First-principles data

## bare TiO2-terminated tetragonal SrTiO3(001) after adsorption of 5.0 HCl per nm², lateral cell area of 1.21 nm²
HSE06//r2SCAN+rVV10 results
remark: a rebuilt layer, which a real surface needn't reach
VBM of the upper half of the slab vs. vacuum: -8.37 eV
local LUMO energy in the slab's upper half (vacuum level as zero): -4.85 eV

## rearranged form of bare monoclinic ZrO2(001), after replacing 5.6 O per nm² by S, lateral cell area of 1.07 nm²
HSE06//r2SCAN+rVV10 results
remark: a rebuilt layer, which a real surface needn't reach
VBM of the upper half of the slab vs. vacuum: -7.51 eV
local LUMO energy in the slab's upper half (vacuum level as zero): -4.40 eV